Sm₃BCN₄(1 1 0) surface (Imm2, no. 44) by r²SCAN -> surface energy 1.56 J/m2
PdSbO₄(0 1 0) surface (P2₁/c, no. 14) by r²SCAN -> surface energy 1.12 J/m2
BaSb₂Te₄(1 0 0) surface (Pnma, no. 62) by r2SCAN+rVV10 -> surface energy 0.37 J/m2
Sm₅Pt₂Bi(0 0 1) surface (I4/mcm, no. 140) by r²SCAN -> surface energy 0.72 J/m2
Sc₃In₃Se₄S₂(0 0 1) surface (Cmcm, no. 63) by r2SCAN+rVV10 -> surface energy 0.25 J/m2
cubic Cs₂TlAgCl₆(1 1 1) surface by r2SCAN+rVV10 -> surface energy 0.33 J/m2
V₂B₅(0 0 1) surface (C2/m, no. 12) by r²SCAN -> surface energy 1.63 J/m2
Y2BiO2 (I4/mmm), (103) surface by r²SCAN -> surface energy 0.84 J/m2
NaHf₂V₂Ge₂O(0 0 1) surface (P4/nmm, no. 129) by r²SCAN -> surface energy 0.50 J/m2
AgHF2 (Pa-3), (201) surface by r²SCAN (remark: perhaps lowered by a distortion) -> surface energy 0.21 J/m2
MgBe₂S₃(1 1 0) surface (Cmc2₁, no. 36) by r2SCAN+rVV10 -> surface energy 0.70 J/m2
Ra6AgS5 (Cmcm), (111) surface by r2SCAN+rVV10 -> surface energy 0.44 J/m2
DyAl₃C₃(0 1 0) surface (Pbca, no. 61) by r2SCAN+rVV10 -> surface energy 1.90 J/m2
CoMnN₂(1 1 2) surface (I4̄2d, no. 122) by r²SCAN -> surface energy 1.40 J/m2
Bi₃Zn₂Ta₃O₁₄(011̄2) surface (R3̄m, no. 166) by r²SCAN -> surface energy 0.95 J/m2
CaV₁₇B₃₆(0001) surface (P6/mmm, no. 191) by r²SCAN -> surface energy 2.19 J/m2